First-principles data

When the second transition state in the aqueous cleavage of the Si-N bond of SiF₃-NHSiF₃ (a silicon nitride cluster model) by HF with H₃O⁺ (3 further explicit waters, etchant at 1 mol/L, its parts already together, associative path; at this point: H transfer) is calculated with B3LYP-D4/C-PCM, the Si-N distance (bond to the leaving group) is 1.826 Å and the magnitude of the imaginary frequency is 702 cm-1. We ran B3LYP-D4/C-PCM on TS2 of aqueous HF₂⁻/NH₄⁺ etching of the Si-N bond in Si(NH₂)(OH)₂-N(SiH₃)₂, a silicon nitride cluster (3 further explicit waters, etchant at 1 mol/L, its parts already together, associative path; at this point: Si-F forms) and found that its Si-N distance (bond to the leaving group) is 1.780 Å, its magnitude of the imaginary frequency is 109 cm-1, its Si-F distance (forming bond) is 2.456 Å and its angle between the forming bond and the bond to the leaving group is 169 degrees. We ran B3LYP-D4/C-PCM on the first transition structure for hydrolytic Si–N bond scission aided by H₃PO₄ in SiF₃-N(CH₃)₂ (a molecular model of SiCN) in aqueous medium (3 further explicit waters, etchant at 1 mol/L, associative path; at this point: Si-O forms and H transfer) and found that its Si-N distance (bond to the leaving group) is 1.745 Å, its magnitude of the imaginary frequency is 880 cm-1, its Si-O distance (forming bond) is 2.836 Å and its angle between the forming bond and the bond to the leaving group is 79 degrees. When IM2 in aqueous acid hydrolysis (H₃O⁺) of the Si–N bond of the silicon nitride model cluster Si(NH₂)₂(OH)–NHSiH₃ (6 further explicit waters, etchant at 1 mol/L, associative path; at this point: adduct) is calculated with B3LYP-D4/C-PCM, the Si-N distance (bond to the leaving group) is 1.737 Å. When transition state 2 of the aqueous Si(NH₂)₃-NH₂ + HF reaction (Si-N cleavage, silicon nitride cluster model) (1 further explicit water, etchant at 1 mol/L, associative path; at this point: Si-N breaks) is calculated with B3LYP-D4/C-PCM, the Si-N distance (bond to the leaving group) is 2.698 Å and the magnitude of the imaginary frequency is 138 cm-1. When the third saddle point along the aqueous-phase hydrolysis of the Si-N bond of the Si(OH)₃-NHSi(NH₂)₃ cluster (silicon nitride model) (3 further explicit waters, in pure water, associative path; at this point: Si-N breaks) is calculated with B3LYP-D4/C-PCM, the Si-N distance (bond to the leaving group) is 2.394 Å and the magnitude of the imaginary frequency is 154 cm-1. We ran B3LYP-D4/C-PCM on the first TS of Si-N bond scission by H₃PO₄ in aqueous solution (Si(NH₂)₂(OH)-NHSiH₃ cluster model of silicon nitride) (1 further explicit water, etchant at 1 mol/L, associative path; at this point: Si-O forms and H transfer) (remark: the vibrations don't confirm a saddle) and found that its Si-N distance (bond to the leaving group) is 1.691 Å, its magnitude of the imaginary frequency is 24 cm-1, its Si-O distance (forming bond) is 3.262 Å and its angle between the forming bond and the bond to the leaving group is 73 degrees. We ran B3LYP-D4/C-PCM on the intermediate of HF-mediated Si-N bond scission in Si(OH)₃-NH₂ (silicon nitride cluster model) in aqueous solution (4 further explicit waters, etchant at 1 mol/L, associative path; at this point: adduct) and found that its Si-N distance (bond to the leaving group) is 1.937 Å, its Si-F distance (new bond) is 1.712 Å and its angle between the new bond and the bond to the leaving group is 180 degrees. We ran B3LYP-D4/C-PCM on the first transition state for cleavage of the Si-N bond in the silicon nitride cluster model Si(OH)₃-NHSiH₃ by aqueous OH⁻ (1 further explicit water, etchant at 1 mol/L, associative path; at this point: Si-O forms and H transfer) and found that its Si-N distance (bond to the leaving group) is 1.725 Å, its magnitude of the imaginary frequency is 198 cm-1, its Si-O distance (forming bond) is 2.408 Å and its angle between the forming bond and the bond to the leaving group is 84 degrees.